DFT results

Formula	Space group	System	Theory	Remark	Result
AlN	P63mc, #186	Be replacing Al at the I2 fault, (0001) plane,, charge -1	HSE06 on r2SCAN geometries	not checked against measurements	dopant segregation energy at the site closest to the fault plane, taken from the side of the polar fault with the lower dopant energy, negative values meaning segregation is favored 0.315 eV; dopant segregation energy at the most favorable site near the fault, taken from the side of the polar fault with the lower dopant energy, negative values meaning segregation is favored 0.052 eV
In substituting for one Si atom at a depth of 1.5 Å in Si-terminated IrSi(011)	-	axes b < a < c	r2SCAN+rVV10 on rescaled rev-vdW-DF2 geometries	the same calculation in rev-vdW-DF2 missed its lab check on pure metals; metastable, as the impurity lies lower away from the site; reference state: a whole plane shifted sideways, so it may depend on the slab's size	energy of segregation from the corresponding site 4.5 Å deep to this site (negative if favorable) 0.15 eV
ZnO	P63mc	Se on O's site at the inversion domain boundary of the type IDB* on (10-10), charge 0	r2SCAN meta-GGA	not checked against measurements	E_seg at the site nearest the fault plane, negative for binding 0.049 eV; E_seg at the most stable site near the fault, negative for binding -0.012 eV
Rh	Fm-3m	Ir on Rh's site at the coherent twin boundary on (111)	r2SCAN meta-GGA	not checked against measurements	E_seg at the site nearest the fault plane, negative for binding 0.008 eV; E_seg at the most stable site near the fault, negative for binding -0.007 eV
NiAl	Pm-3m, #221	Zr_Ni at the (110) APB, with a shift of 1/2[1-11], after sliding sideways from the ideal structure	r2SCAN meta-GGA	not checked against measurements	E_seg at the site nearest the fault plane, negative for binding -0.859 eV
ZnTe	F-43m, #216	interstitial helium at an intrinsic stacking fault on the (111) plane, charge 0	PBEsol on r2SCAN geometries	not checked against measurements	segregation energy at the lowest-energy site in the fault (negative = bound) -0.099 eV
SiC	P63mc, #186	nitrogen occupying the silicon site at a single Shockley fault with (3,1) stacking on the (0001) plane, 4H polytype, Zhdanov numbers counted towards the Si face, charge +1	r2SCAN (VASP)	not checked against measurements; uncertain by about 0.005 eV from the potential step across the fault	energy change on moving the guest from a bulk cubic site on its lower-energy side of the polar fault to the site nearest the fault plane (negative if bound) 0.065 eV; energy change on moving the guest from a bulk cubic site on its lower-energy side of the polar fault to the lowest-energy site near the fault (negative if bound) -0.012 eV
C in place of one N atom 0.8 Å below the N-terminated ε-TaN(10-11) surface	-	-	BEEF-vdW on rescaled rev-vdW-DF2 geometries	the same calculation in rev-vdW-DF2 missed its lab check on pure metals; reference state: run without spin, though it may be magnetic	energy of segregation from the corresponding site 4.8 Å deep to this site (negative if favorable) 0.37 eV
InN	P63mc	S on N's site at the inversion domain boundary of the type IDB* on (10-10), charge +1	PBEsol on r2SCAN geometries	not checked against measurements	E_seg at the site nearest the fault plane, negative for binding -0.026 eV; E_seg at the most stable site near the fault, negative for binding -0.043 eV
Mo	Im-3m, #229	Nb_Mo at the unstable stacking fault along the 1/2[1-11] slip path on (110)	RPBE on r2SCAN geometries	not checked against measurements	E_seg at the site nearest the fault plane, negative for binding -0.009 eV
InSb	F-43m, #216	iron replacing indium at the intrinsic stacking fault on the (111) plane, charge 0	PBEsol on r2SCAN geometries	not checked against measurements	E_seg at the site nearest the fault plane, negative for binding -0.021 eV
Ru	Fm-3m, #225	P_Ru at the (111) CTB	r2SCAN meta-GGA	not checked against measurements; the reference site may not be converged	E_seg at the site nearest the fault plane, negative for binding 0.085 eV; E_seg at the most stable site near the fault, negative for binding -0.004 eV